Simulation summary

We ran ωB97M-V/SMD//B3LYP-D4 with no outer waters on the aqueous conversion of [Ag(C2O4)2]³⁻ (roughly T-shaped, singlet, ligand bound by 3 carboxyl O) to [Ag(C2O4)2]³⁻ (tetrahedral, singlet, ligand bound by 4 carboxyl O) (ligand, in any protonation state: oxalate) (remark: not checked against measurements) and found that its ΔG°(25 °C) is -2.5 kJ/mol. We ran r2SCAN-D4/SMD//B3LYP-D4 with no outer waters on the aqueous conversion of [Ce(C2H7O7P2)(H2O)7]³⁺ (tricapped trigonal prismatic, singlet, ligand bound by 2 phosphoryl O, protonated at alcohol O and phosphoryl O ×3) to [Ce(C2H7O7P2)(H2O)8]³⁺ (capped square antiprismatic, singlet, ligand bound by 1 phosphoryl O, protonated at alcohol O and phosphoryl O ×3) (balanced by liquid water; ligand, in any protonation state: 1-hydroxyethane-1,1-diphosphonate) (remark: not checked against measurements) and found that its ΔG°(25 °C) is 20.8 kJ/mol. We ran PBE0-D3(BJ)/SMD//B3LYP-D4 with no outer waters on the aqueous conversion of [Co(C6H8N3O2)(H2O)3]⁺ (octahedral, quartet, ligand bound by 1 amine N, 1 carboxyl O and 1 ring N, protonated at ring N) to [Co(C6H8N3O2)(H2O)4]⁺ (octahedral, quartet, ligand bound by 1 amine N and 1 ring N, protonated at ring N) (balanced by liquid water; ligand, in any protonation state: L-histidinate) (remark: not checked against measurements) and found that its ΔG°(25 °C) is 20.5 kJ/mol. We ran PBE0-D3(BJ)/SMD//B3LYP-D4 with no outer waters on the aqueous conversion of [WO2(C3H3O4)2(OH)]⁻ (distorted octahedral, singlet, ligand bound by 3 carboxyl O, protonated at carboxyl O ×2) to [WO2(C3H2O4)(C3H3O4)]⁻ (octahedral, singlet, ligand bound by 4 carboxyl O, protonated at carboxyl O) (balanced by liquid water; ligand, in any protonation state: malonate) (remark: not checked against measurements) and found that its ΔG°(25 °C) is -0.4 kJ/mol. When the aqueous conversion of [Fe(C3H3O4)(H2O)5]⁺ (octahedral, quintet, ligand bound by 1 carboxyl O, protonated at carboxyl O) to [Fe(C3H3O4)(H2O)3]⁺ (trigonal bipyramidal, quintet, ligand bound by 2 carboxyl O, protonated at carboxyl O) (balanced by liquid water; ligand, in any protonation state: malonate) is calculated with ωB97M-V/SMD//B3LYP-D4 with no outer waters (remark: not checked against measurements), the ΔG°(25 °C) is 9.7 kJ/mol. We ran ωB97M-V/SMD//B3LYP-D4 with no outer waters on the aqueous conversion of [Hg(C2O4)(OH)(H2O)]⁻ (distorted seesaw, singlet, ligand bound by 2 carboxyl O) to [Hg(C2O4)(OH)]⁻ (T-shaped, singlet, ligand bound by 2 carboxyl O) (balanced by liquid water; ligand, in any protonation state: oxalate) (remark: not checked against measurements) and found that its ΔG°(25 °C) is -5.2 kJ/mol. When the aqueous conversion of [Sn(C2H4NO2)2(OH)2] (distorted octahedral, singlet, ligand bound by 2 amine N and 2 carboxyl O) to [Sn(C2H4NO2)(C2H5NO2)(OH)3] (octahedral, singlet, ligand bound by 1 amine N and 2 carboxyl O, protonated at amine N) (balanced by liquid water; ligand, in any protonation state: glycinate) is calculated with r2SCAN-D4/SMD//B3LYP-D4 with no outer waters (remark: not checked against measurements), the ΔG°(25 °C) is 20.3 kJ/mol. When the aqueous conversion of [Cr(C2H7NO)(C2H8NO)(OH)(H2O)2]³⁺ (octahedral, quartet, ligand bound by 2 alcohol OH and 1 amine N, protonated at amine N and coordinated alcohol O ×2) to [Cr(C2H7NO)(C2H8NO)(OH)(H2O)3]³⁺ (octahedral, quartet, ligand bound by 1 alcohol OH and 1 amine N, protonated at alcohol O, amine N and coordinated alcohol O) (balanced by liquid water; ligand, in any protonation state: ethanolamine) is calculated with PBE0-D3(BJ)/SMD//B3LYP-D4 with no outer waters (remark: not checked against measurements), the ΔG°(25 °C) is 8.9 kJ/mol. When the aqueous conversion of [Co(C2H2N3)(C2H3N3)(H2O)4]⁺ (octahedral, quartet, ligand bound by 2 ring N, protonated at ring N) to [Co(C2H2N3)(C2H3N3)(H2O)3]⁺ (trigonal bipyramidal, quartet, ligand bound by 2 ring N, protonated at ring N) (balanced by liquid water; ligand, in any protonation state: 1,2,4-triazole) is calculated with PBE0-D3(BJ)/SMD//B3LYP-D4 with no outer waters (remark: not checked against measurements), the ΔG°(25 °C) is 7.8 kJ/mol. We ran r2SCAN-D4/SMD//B3LYP-D4 with no outer waters on the aqueous conversion of [Pd(C2H3O2)2(H2O)2] (square planar, singlet, ligand bound by 2 carboxyl O) to [Pd(C2H3O2)2(H2O)] (square planar, singlet, ligand bound by 3 carboxyl O) (balanced by liquid water; ligand, in any protonation state: acetate) (remark: not checked against measurements) and found that its ΔG°(25 °C) is 15.4 kJ/mol. We ran PBE0-D3(BJ)/SMD//B3LYP-D4 with no outer waters on the aqueous conversion of [Sn(C2H3N3)2(H2O)3]²⁺ (roughly square pyramidal, singlet, ligand bound by 2 ring N, protonated at ring N ×2) to [Sn(C2H3N3)2(H2O)2]²⁺ (seesaw, singlet, ligand bound by 2 ring N, protonated at ring N ×2) (balanced by liquid water; ligand, in any protonation state: 1,2,4-triazole) (remark: not checked against measurements) and found that its ΔG°(25 °C) is -8.2 kJ/mol. We ran r2SCAN-D4/SMD//B3LYP-D4 with no outer waters on the aqueous conversion of [Co(C6H18N4)(H2O)2]²⁺ (octahedral, quartet, ligand bound by 4 amine N) to [Co(C6H18N4)(H2O)]²⁺ (trigonal bipyramidal, quartet, ligand bound by 4 amine N) (balanced by liquid water; ligand, in any protonation state: triethylenetetramine) (remark: not checked against measurements) and found that its ΔG°(25 °C) is -0.4 kJ/mol. When the aqueous conversion of [Fe(C3H4N2)2(OH)(H2O)3]²⁺ (octahedral, sextet, ligand bound by 2 ring N, protonated at ring N ×2) to [Fe(C3H4N2)2(OH)(H2O)2]²⁺ (trigonal bipyramidal, sextet, ligand bound by 2 ring N, protonated at ring N ×2) (balanced by liquid water; ligand, in any protonation state: imidazole) is calculated with PBE0-D3(BJ)/SMD//B3LYP-D4 with no outer waters (remark: not checked against measurements), the ΔG°(25 °C) is 11.4 kJ/mol. When the aqueous conversion of [Ga(C7H4O3)(H2O)4]⁺ (octahedral, singlet, ligand bound by 1 carboxyl O and 1 phenolic O) to [Ga(C7H5O3)(OH)(H2O)2]⁺ (trigonal bipyramidal, singlet, ligand bound by 1 carboxyl O and 1 phenolic O, protonated at carboxyl O) (balanced by liquid water; ligand, in any protonation state: salicylate) is calculated with r2SCAN-D4/SMD//B3LYP-D4 with no outer waters (remark: not checked against measurements), the ΔG°(25 °C) is 16.1 kJ/mol. We ran ωB97M-V/SMD//B3LYP-D4 with no outer waters on the aqueous conversion of [Mn(C6H5O2)(H2O)4]⁺ (octahedral, sextet, ligand bound by 1 phenolic O and 1 phenolic OH, protonated at coordinated phenolic O) to [Mn(C6H5O2)(H2O)3]⁺ (trigonal bipyramidal, sextet, ligand bound by 1 phenolic O and 1 phenolic OH, protonated at coordinated phenolic O) (balanced by liquid water; ligand, in any protonation state: catecholate) (remark: not checked against measurements) and found that its ΔG°(25 °C) is 16.4 kJ/mol. When the aqueous conversion of [BaF(OH)(H2O)4] (roughly pentagonal pyramidal, singlet) to [BaF(OH)(H2O)3] (trigonal bipyramidal, singlet) (balanced by liquid water) is calculated with r2SCAN-D4/SMD//B3LYP-D4 with no outer waters (remark: not checked against measurements), the ΔG°(25 °C) is 9.3 kJ/mol.